Calculated properties

## monoclinic hafnium dioxide, In_Hf–Zr_Hf complex, charge +1, spin 1, about C1 symmetry, nucleus: Zr with 7 O at 2.04 to 2.22 Å, part of the defect, 2.15 Å from the atom with the most spin
r2SCAN on HSE06 geometries results
integrated spin magnetization in the atom's Voronoi volume: -0.018 electrons

## diamond cubic Si (Fd-3m), Pt on Si's site next to S on Si's site, charge +1, spin 1/2, about C1 symmetry, nucleus: Si with 4 Si at 2.35 to 2.37 Å, 5.97 Å from the atom with the most spin
PBEsol on HSE06 geometries results
integrated spin magnetization in the atom's Voronoi volume: 0.019 electrons

## monoclinic zirconium oxide, Si_Zr–Si_Zr complex, charge +1, spin 1/2, about C1 symmetry, nucleus: Si with 6 O at 1.77 to 1.90 Å, part of the defect, 5.01 Å from the atom with the most spin
HSE06 results
integrated spin magnetization in the atom's Voronoi volume: 0.000 electrons

## diamond-cubic Ge (Fd-3m), N on Ge's site next to Si on Ge's site, at the measured lattice, charge 0, spin 1/2, about Cs symmetry, nucleus: Ge with 4 Ge at 2.45 Å, 6.16 Å from the atom with the most spin
PBEsol on HSE06 geometries results
integrated spin magnetization in the atom's Voronoi volume: 0.019 electrons